The (001) surface of Pt4Sn [Imma] (14.7 Å film) was studied in r2SCAN meta-GGA, where its electron work function equals 5.03 eV.
Within r2SCAN+D3(BJ)-ATM, ordered PtSSe0.6Te0.4 [#156] is found to have a DOS within ~0.4 eV of EF of 0.240 states/eV per atom.
the (110) ZnCoRhTi surface [#216] (film 8.3 angstroms in thickness) was studied in DFT (PBEsol), where its DOS within ~0.2 eV of EF equals 0.603 states/eV per atom.
the (100) ordered Ga0.7Al0.3 surface [#12] (film 22.2 angstroms in thickness) was studied in DFT (PBEsol), where its theoretical bandgap equals 0.00 eV.
Bi2AcLi2Rb [#164] was studied in MACE-MPA-0 (machine-learned potential), where its elastic modulus C44 equals 12.44 GPa, its Poisson's ratio (Hill) equals 0.189, its vL (polycrystal) equals 2.393 km/s, its isotropic aggregate VS equals 1.483 km/s and its θD from elastic constants equals 149.9 K.
PtNi5Co10 [#71] was studied in EAM (force field), where its mean atomic volume equals 11.2 Å^3/atom.
Within HSE03, the O_{i}^{0} defect in Al4CuAg2Ir [#156] (calculated in a cell of 32 atoms) is found to have a DOS within ~0.4 eV of EF of 0.238 states/eV per atom.
Within r2SCAN+D3(BJ), the V_{S}^{0} defect (site 7 of 8) in WNbS4 [#160] (36-atom cell, μi = μi(pure element)) is found to have a formation energy of 3.90 eV.